Calculated properties

At the r²SCAN level, RbK2Bi (space group Fm-3m) shows a lowest ω_opt(Γ) (< 0 if imaginary) of 48.16 cm^-1. At the r²SCAN level, Hg2Pd3 (space group C2/m) shows a lowest ω_opt(Γ) (< 0 if imaginary) of 81.29 cm^-1. According to PBEsol, MgCdTe2 (space group P4/mmm) has a lowest ω_opt(Γ) (< 0 if imaginary) of 29.16 cm^-1. At the PBEsol level, ordered Ga0.5Al0.5N (space group R-3m) (P = 3 GPa) shows a lowest ω_opt(Γ) (< 0 if imaginary) of 138.1 cm^-1, an average κ_L at 300 K of 13.61 W/(m·K), a lattice contribution to the thermal conductivity normal to the c axis at 300 K of 15.55 W/(m·K), a c-axis κ_lat at 300 K of 9.735 W/(m·K) and a Tr(κ_L)/3 at 300 K with zero isotopic mass variance of 13.70 W/(m·K).